DFT results

* O vacancy in a-InGaZnO₄, Fermi level at the conduction band edge, relative to ½O₂: HSE06 (relaxed in HSE06) (remark: a learned potential made the glass; not checked against measurements; some of its traps are shallow in r2SCAN, and may ionise in a larger cell) standard deviation over sites of the formation energy (charge 0) 0.47 eV